Calculated properties

Calculations on monoclinic Ti3Ni3Al2 [Pm] (+2% uniaxial deformation along [001]) with MEAM (force field) yield an E_strain of 2.996 meV/atom and a uniaxial tensile stress (negative in compression) of 3.412 GPa.
With PBEsol, we obtain for a 2D form of C (in-plane ε_xx = ε_yy = -1.2%) an E_strain of 10.42 meV/atom and an avg. in-plane σ_2D (tension > 0) of -5.368 N/m.
With PBE, we obtain for tetragonal HfZrNb2O8 [P-4m2] ((001) plane strained biaxially by +1%) an E_strain of 3.574 meV/atom and an average in-plane normal stress (+ tensile, − compressive) of 5.473 GPa.
Calculations on orthorhombic Mo4IrPt3 [Pmm2] ((001) plane strained biaxially by -2.25%) with LDA (remark: doubtful) yield an E_strain of 32.80 meV/atom.
With LDA+U, we obtain for tetragonal ZnO [P4/mmm] ((001) plane strained biaxially by -3%) an E_strain of 52.81 meV/atom and an average in-plane normal stress (+ tensile, − compressive) of -21.34 GPa.
With Tersoff (force field), we obtain for wurtzite SiGe [P63mc] (-1.2% biaxial strain in the (11-20) plane) an E_strain of 3.669 meV/atom and an average in-plane normal stress (+ tensile, − compressive) of -2.333 GPa.
With r2SCAN+rVV10, we obtain for hexagonal MoCrS4 [P-6m2] (+2.4% equibiaxial strain in (0001), other strain components zero) an E_strain of 16.69 meV/atom and an average in-plane normal stress (+ tensile, − compressive) of 6.161 GPa.
Calculations on monoclinic Ni2Pt2GeSi3 [Pm] (+0.8% uniaxial deformation along [010]) with MACE-MPA-0 (machine-learned potential) yield an E_strain of 0.246 meV/atom and a uniaxial tensile stress (negative in compression) of 0.698 GPa.
With GFN1-xTB (tight binding), we obtain for orthorhombic Pb3CdTe4 [Imma] ((100) plane strained biaxially by -1.6%) an E_strain of 11.14 meV/atom and an average in-plane normal stress (+ tensile, − compressive) of -4.017 GPa.
With PET-OMat-S (machine-learned potential), we obtain for NaCuHfSe3 [Pnma] (+2.4% uniaxial strain along [001]) an E_strain of 3.032 meV/atom and a uniaxial tensile stress (negative in compression) of 1.795 GPa.
Calculations on rock-salt TiN [Fm-3m] (+1.8% shear strain between [110] and [001]) with PET-OMAD-S (machine-learned potential) yield an E_strain of 1.234 meV/atom and a τ of 2.365 GPa.
Calculations on 2H-SiC ((10-10) plane strained biaxially by +0.75%) with CHGNet 0.3.0 (machine-learned potential) yield an E_strain of 0.914 meV/atom and an average in-plane normal stress (+ tensile, − compressive) of 1.925 GPa.
With PBEsol, we obtain for hexagonal LaH2F [P6/mmm] (-1% uniaxial deformation along [11-20]) an E_strain of 0.537 meV/atom and a uniaxial tensile stress (negative in compression) of -0.995 GPa.
With MACE-MPA-0 (machine-learned potential), we obtain for CoNiCuAl3 [Pm] (-1.5% biaxial strain in the (010) plane) an E_strain of 3.006 meV/atom and an average in-plane normal stress (+ tensile, − compressive) of -2.568 GPa.
With PBE+D3, we obtain for trigonal ordered CdS0.5Te0.5 [P3m1] (-0.5% uniaxial deformation along [11-20]) an E_strain of 0.075 meV/atom and a uniaxial tensile stress (negative in compression) of -0.168 GPa.
With PET-MAD-S 1.6 (machine-learned potential), we obtain for Ti2MoNbRu4 [Pmmm] (-3.6% biaxial strain in the (100) plane) an E_strain of 34.89 meV/atom and an average in-plane normal stress (+ tensile, − compressive) of -9.440 GPa.
With MACE-MPA-0 (machine-learned potential), we obtain for hexagonal Ta5N6 [P6_3/mcm] (+4.5% equibiaxial strain in (10-10), other strain components zero) an E_strain of 93.50 meV/atom and an average in-plane normal stress (+ tensile, − compressive) of 27.37 GPa.
Calculations on orthorhombic Al4PAs2Sb [Pmm2] (-1% uniaxial deformation along [001]) with PBEsol yield an E_strain of 0.502 meV/atom and a uniaxial tensile stress (negative in compression) of -0.647 GPa.
With PBE, we obtain for monoclinic ordered Sn0.25Si0.25Ge0.5 [C2/m] ((001) plane strained biaxially by +1%) an E_strain of 1.751 meV/atom and an average in-plane normal stress (+ tensile, − compressive) of 1.125 GPa.
With rev-vdW-DF2, we obtain for W2SSe3 [P3m1] (-3.6% biaxial strain in the (0001) plane, other dimensions held) an E_strain of 43.61 meV/atom and an average in-plane normal stress (+ tensile, − compressive) of -10.41 GPa.
Calculations on monoclinic Hf5Zr2N7 [C2/m] (+2% equibiaxial strain in (010), other strain components zero) with PET-OMAD-S (machine-learned potential) yield an E_strain of 16.19 meV/atom and an average in-plane normal stress (+ tensile, − compressive) of 10.64 GPa.
Calculations on triclinic La4LuSc3O12 [P-1] (shear strain of +1.5% between the [010] and [100] directions) with PBEsol yield an E_strain of 0.761 meV/atom and a τ of 1.212 GPa.
Calculations on rhombohedral ZrSn3S8 [R-3m] (+1.6% axial strain along [0001] at fixed cross-section) with PBE yield an E_strain of 1.445 meV/atom, a uniaxial tensile stress (negative in compression) of 1.172 GPa and a harmonic mean of the directional hole effective masses of 1.022 m0.
Calculations on rhombohedral Al7PAs6 [R3m] (+2.4% axial strain along [0001] at fixed cross-section) with PET-OMat-S (machine-learned potential) yield an E_strain of 5.654 meV/atom and a uniaxial tensile stress (negative in compression) of 3.222 GPa.
Calculations on monoclinic Zn2GaAl3O8 [Cm] ((010) plane strained biaxially by -1.5%) with MACE-MPA-0 (machine-learned potential) yield an E_strain of 3.903 meV/atom and an average in-plane normal stress (+ tensile, − compressive) of -4.024 GPa.
Calculations on orthorhombic CuGaSe2 [Pmn2_1] ((100) plane strained biaxially by +2%) with PET-MAD-S 1.6 (machine-learned potential) yield an E_strain of 5.787 meV/atom and an average in-plane normal stress (+ tensile, − compressive) of 2.096 GPa.
With r²SCAN, we obtain for monoclinic ordered In0.875Al0.125N [Pm] ((001) plane strained biaxially by -1%) an E_strain of 2.859 meV/atom and an average in-plane normal stress (+ tensile, − compressive) of -2.871 GPa.
With PBEsol, we obtain for monoclinic ordered MgSe0.75Te0.25 [Cm] ((001) plane strained biaxially by +1.5%) an E_strain of 2.129 meV/atom and an average in-plane normal stress (+ tensile, − compressive) of 0.829 GPa.
Calculations on trigonal ZnS [P3m1] (shear strain of +6.75% between the [1-100] and [11-20] directions) with Stillinger-Weber (force field) yield an E_strain of 7.447 meV/atom and a τ of 2.033 GPa.
With r²SCAN, we obtain for α-CdIn2Se4 ((001) plane strained biaxially by +0.5%) an E_strain of 0.214 meV/atom and an average in-plane normal stress (+ tensile, − compressive) of 0.267 GPa.
Calculations on trigonal InGa7Te3Se5 [P3m1] (shear strain of +2.25% between the [11-20] and [0001] directions) with PBE+D3(BJ) yield an E_strain of 0.403 meV/atom and a τ of 0.211 GPa.
Calculations on Fe2Pt3Ni3 [Cmmm] (-1.5% uniaxial strain along [010]) with MACE-MPA-0 (machine-learned potential) yield an E_strain of 1.810 meV/atom and a uniaxial tensile stress (negative in compression) of -2.847 GPa.